germanium in C2/m by Tersoff (force field) => lowest zone-center optical phonon frequency (negative if imaginary) 68.19 1/cm
Ba$_{2}$RuPbS$_{6}$ in P4/mmm, at 1 GPa by PBEsol+DMFT => largest persistent d-electron local moment in the paramagnet 1.790 μB, max. d-shell μ$_{inst}$ 2.222 μB
Ni$_{3}$Cu$_{2}$Zn$_{3}$ in Immm, +3% biaxial strain in the (001) plane, other dimensions held by r2SCAN meta-GGA => D(E) averaged from about 0.2 eV below to about 0.2 eV above E$_{F}$ 0.382 states/eV per atom, E$_{strain}$ 24.00 meV atom⁻¹, mean in-plane stress σ$_{∥}$ (positive = tensile) 10.11 GPa
C₁₂H₁₂Br₂Cl₂AuN₂ in P-1, No. 2, +2.4% axial strain in the [100] direction by r2SCAN+D3(BJ) => mean atomic volume 12.4 Å^3/atom
A-gadolinium oxide, +1.5% biaxial strain in the (10-10) plane by HSE06 hybrid DFT => total magnetic moment per atom 2.80 μB/atom
NaF$_{5}$ in I4$_{1}$/amd, at 5 GPa by GW (G0W0@r2SCAN) => calculated energy band gap 2.18 eV
K$_{2}$AcBiTe$_{4}$ in P2/m by HSE06 hybrid DFT (remark: doubtful) => hole eff. mass (directional harmonic avg.) 0.655 m_0
Hf$_{2}$VSe$_{4}$Te$_{2}$ in P3m1, on the lattice of Mo2VSe4Te2 by HSE06+D3(BJ) => D(E) averaged from about 0.2 eV below to about 0.2 eV above E$_{F}$ 0.129 states/eV per atom, spin polarization ratio near the Fermi energy -35.45 %, maximum spin magnetic moment on a single atom 1.427 μB
Fe7Cu in Fm-3m by EAM (force field) => longitudinal sound velocity v$_{l}$ (polycrystalline) 4.339 km s⁻¹, polycrystalline shear wave velocity 1.936 km s⁻¹, Debye characteristic temperature from elastic data 284.6 K
Ti2CrN3 in I4/mmm, -1.5% biaxial strain in the (001) plane by HSE06 hybrid DFT => maximum spin magnetic moment on a single atom 2.406 μB
K$_{2}$PbSnGeTe$_{4}$ in Cm by r2SCAN meta-GGA => hole eff. mass (directional harmonic avg.) 0.307 m_0, median optical transition energy 3.304 eV
NbAs2 in C2/m, -2% biaxial strain in the (100) plane by DFT (PBEsol) => E$_{strain}$ 12.43 meV atom⁻¹, mean in-plane stress σ$_{∥}$ (positive = tensile) -5.597 GPa
Sr$_{3}$MnBi$_{2}$O$_{9}$ in P-3m1 by CHGNet 0.3.0 (machine-learned potential) => mean atomic volume 14.8 Å^3/atom
Cr5Ni in Cmmm by PET-OMat-S (machine-learned potential) => Voigt–Reuss–Hill shear modulus 84.04 GPa, VRH-averaged elastic modulus E 215.4 GPa, ν (Hill average) 0.282, longitudinal sound velocity v$_{l}$ (polycrystalline) 5.998 km s⁻¹, polycrystalline shear wave velocity 3.307 km s⁻¹, Debye characteristic temperature from elastic data 486.4 K
In$_{2}$Al$_{3}$PAs$_{4}$ in Imm2, +3% biaxial strain in the (001) plane, other dimensions held by DFT (PBEsol) => E$_{strain}$ 19.33 meV atom⁻¹, mean in-plane stress σ$_{∥}$ (positive = tensile) 4.001 GPa
Ba$_{3}$Ga$_{3}$Si$_{2}$SbO$_{14}$ in P321 by HSE06 hybrid DFT => calculated lowest direct band-gap energy E$_{dir}$ 5.468 eV
Hf$_{2}$AuAl in I4/mmm by LAK => formation energy from the elements -0.34 eV per atom
Rb$_{2}$MgCdF$_{6}$ in Fm-3m by PBEsol+D3 => average electron effective mass 0.49 m_0
PdO$_{2}$F$_{2}$ in P-1, +1.6% biaxial strain in the (100) plane by rev-vdW-DF2 => calculated energy band gap 0.89 eV
Sc$_{4}$Se in Cmce by DFT (PBEsol) => formation energy from the elements -0.52 eV per atom
MgSc$_{2}$SiN$_{4}$ in I-42m by DFT (PBEsol) => mean atomic volume 12.5 Å^3/atom
SnTeS$_{4}$ in P-1, -1% biaxial strain in the (100) plane by revM11 => calculated energy band gap 5.87 eV
TaMoSi2 in R-3m by r2SCAN meta-GGA => formation energy from the elements 0.14 eV per atom
Cr$_{6}$PdGa in Pm-3 by r2SCAN meta-GGA (remark: doubtful) => D(E) averaged from about 0.2 eV below to about 0.2 eV above E$_{F}$ 0.946 states/eV per atom
B$_{2}$Al$_{2}$P$_{3}$Sb in Cm by MACE-MPA-0+D3(BJ) (machine-learned potential) => Voigt–Reuss–Hill shear modulus 38.96 GPa, VRH-averaged elastic modulus E 102.4 GPa, ν (Hill average) 0.314, H$_{V}$ (empirical estimate) 5.884 GPa, longitudinal sound velocity v$_{l}$ (polycrystalline) 6.399 km s⁻¹, polycrystalline shear wave velocity 3.332 km s⁻¹
BiAs$_{3}$Se$_{6}$ in P2$_{1}$/m, +1.5% biaxial strain in the (001) plane by DFT (PBEsol) => mean atomic volume 25.0 Å^3/atom
A15 V3Au in Pm-3n, -0.75% biaxial strain in the (111) plane by PET-MAD-S 1.6 (machine-learned potential) => E$_{strain}$ 0.885 meV atom⁻¹, mean in-plane stress σ$_{∥}$ (positive = tensile) -1.367 GPa
RhCoAl$_{2}$ in P4/mmm, P4/mmm order with 67% unlike pairs by PET-OMat-S (machine-learned potential) => K$_{0}$ 180 GPa
WRu$_{8}$ in I4/mmm by HSE06 hybrid DFT => D(E) averaged from about 0.2 eV below to about 0.2 eV above E$_{F}$ 0.829 states/eV per atom, Voigt–Reuss–Hill shear modulus 182.1 GPa, VRH-averaged elastic modulus E 466.3 GPa, elastic tensor component C$_{11}$ 642.4 GPa, elastic tensor component C$_{12}$ 145.2 GPa, elastic tensor component C$_{13}$ 271.9 GPa
UPtGe in P-62m by PET-OMat-S (machine-learned potential) => elastic tensor component C$_{44}$ 32.44 GPa, ν (Hill average) 0.405, longitudinal sound velocity v$_{l}$ (polycrystalline) 3.258 km s⁻¹, polycrystalline shear wave velocity 1.304 km s⁻¹, Debye characteristic temperature from elastic data 162.3 K
Co4PtNi4 in I4/mmm, +2.4% uniaxial strain along [100] by DFT (PBEsol) => total magnetic moment per atom 1.06 μB/atom
Ni$_{2}$InCuSn$_{4}$ in P-3m1, on the lattice of Ni2PdCuSn4 by r2SCAN meta-GGA => K$_{0}$ 133 GPa